Calculated properties

Task: estimate the GGA-PBEsol result for Fe substituting for Co (8-fold site) in Sc3TaCo4 (P4/mmm) (1 in 16).
Answer: lattice parameter a 3.065 Å, lattice parameter c 12.36 Å, average distance from the dopant site to its 8 nearest neighbors 2.649 Å and per-atom volume change ΔV/V0 -0.212 %

Q: What does r²SCAN give for a N dopant on a C site (NC) in Ge5Si2C (Cmm2, no. 35) (1 of 4 replaced)?
A: The lattice parameter a is 7.482 Å, the cell parameter along the b axis is 7.587 Å, the lattice parameter c is 5.336 Å, the average distance from the dopant site to its 4 nearest neighbors is 2.107 Å and the per-atom volume change ΔV/V0 is 0.490 %.

Task: estimate the r²SCAN result for a Mo dopant on a Ti site (MoTi) in Ti2InAl (P4/mmm, no. 123) (1 of 16 replaced).
Answer: lattice parameter a 2.895 Å, lattice parameter c 8.310 Å, average distance from the dopant site to its 12 nearest neighbors 2.891 Å and per-atom volume change ΔV/V0 -0.545 %

Q: What does r²SCAN give for Sn substituting for Ni (4-fold site) in CuNi5Se8 (F-43m) (5% Sn)?
A: The lattice parameter a is 10.08 Å, the average distance from the dopant site to its 4 nearest neighbors is 2.619 Å and the per-atom volume change ΔV/V0 is 2.785 %.

Q: What does GGA-PBEsol give for a Li dopant on a Ni site (LiNi) (next to 6 Fe, 2 Mn, 3 Ni and 1 Pt) in MnFe2PtNi2 (Pm, no. 6) (doped with 25% lithium)?
A: The lattice parameter a is 4.415 Å, the cell parameter along the b axis is 2.625 Å, the lattice parameter c is 6.254 Å, the average distance from the dopant site to its 12 nearest neighbors is 2.568 Å and the per-atom volume change ΔV/V0 is 0.510 %.

Task: estimate the r²SCAN result for Fe substituting for Au in L12 AuCu3 (Pm-3m) (1 in 8).
Answer: lattice parameter a 3.720 Å, average distance from the dopant site to its 12 nearest neighbors 2.576 Å and per-atom volume change ΔV/V0 -1.099 %

Q: What does r²SCAN give for Sc2Pt3Al (R-3m, no. 166)?
A: The lattice parameter a is 5.404 Å and the lattice parameter c is 12.02 Å.

Q: What does r²SCAN give for a Ge dopant on a Ga site (GeGa) (site 3 of 4) in Ga6PAs5 (Pmm2, no. 25) (1 of 12 replaced)?
A: The lattice parameter a is 3.996 Å, the cell parameter along the b axis is 12.06 Å, the lattice parameter c is 5.637 Å, the average distance from the dopant site to its 4 nearest neighbors is 2.500 Å and the per-atom volume change ΔV/V0 is 1.464 %.

Q: What does r²SCAN give for La5YAg4 (P4/mmm)?
A: The lattice parameter a is 3.808 Å, the lattice parameter c is 20.27 Å, the ρ is 6.862 g cm⁻³, the nearest-neighbor distance averaged over all atoms is 3.326 Å and the shortest nearest-neighbor distance is 3.262 Å.

Task: estimate the r²SCAN result for a Sc dopant on an Y site (ScY) in MgYAu4Zn2 (R-3m, no. 166) (1 of 4 replaced).
Answer: lattice parameter a 4.499 Å, lattice parameter c 24.67 Å, average distance from the dopant site to its 14 nearest neighbors 3.135 Å and per-atom volume change ΔV/V0 -1.714 %

Q: What does r²SCAN give for a Ge dopant on an O site (GeO) (3-fold site) in baddeleyite-type titanium dioxide (doped with 6.25% germanium)?
A: The lattice parameter a is 5.046 Å, the cell parameter along the b axis is 4.936 Å, the lattice parameter c is 5.052 Å, the average distance from the dopant site to its 3 nearest neighbors is 2.047 Å and the per-atom volume change ΔV/V0 is 6.126 %.

Task: estimate the r²SCAN result for Ba2SrAg6 (P6/mmm, no. 191).
Answer: lattice parameter a 8.372 Å and lattice parameter c 4.253 Å